Crystal, Symmetry, Case, Theory, Remark, Result
AsMnNi14, "P4/mmm, tetragonal", -, PBEsol+DMFT, -, highest long-lived on-site d-electron moment in the paramagnetic (PM) phase 3.574 μ_B; maximum short-time (τ = 0) d-shell moment 3.731 μ_B
Co4Ni3Ru, "Pmm2, orthorhombic", -, PBEsol+DMFT, -, highest long-lived on-site d-electron moment in the paramagnetic (PM) phase 1.099 μ_B; maximum short-time (τ = 0) d-shell moment 1.696 μ_B; quasiparticle mass renormalization 2.206
AsCo2PSr, "I4mm, tetragonal", -, PBEsol+DMFT, -, highest long-lived on-site d-electron moment in the paramagnetic (PM) phase 0.261 μ_B; maximum short-time (τ = 0) d-shell moment 1.409 μ_B; quasiparticle mass renormalization 1.416
ZrMoO4, I41/amd, "Hf substituting for Zr, 1 in 4", PBEsol+DMFT, -, highest long-lived on-site d-electron moment in the paramagnetic (PM) phase 1.886 μ_B; maximum short-time (τ = 0) d-shell moment 2.207 μ_B
CoPd2Ni4, R3m, -, PBEsol+DMFT, -, highest long-lived on-site d-electron moment in the paramagnetic (PM) phase 1.561 μ_B; maximum short-time (τ = 0) d-shell moment 1.879 μ_B; quasiparticle mass renormalization 3.037
BaFe2Si2(101) surface, "I4/mmm, tetragonal", t_film = 11.4 Å, PBEsol+DMFT, doubtful: the result may owe much to the strain of another method's geometry, highest long-lived on-site d-electron moment in the paramagnetic (PM) phase 1.663 μ_B; maximum short-time (τ = 0) d-shell moment 2.150 μ_B
STe3W2, "P-3m1, trigonal", "Nb dopant on a W site (Nb_W) (next to 6 Te), 8.33% Nb-doped", PBEsol+DMFT, -, highest long-lived on-site d-electron moment in the paramagnetic (PM) phase 0.116 μ_B; maximum short-time (τ = 0) d-shell moment 1.736 μ_B
Nb3C2, R-3c, -, PBEsol+DMFT, -, highest long-lived on-site d-electron moment in the paramagnetic (PM) phase 0.081 μ_B; maximum short-time (τ = 0) d-shell moment 1.680 μ_B; quasiparticle mass renormalization 1.081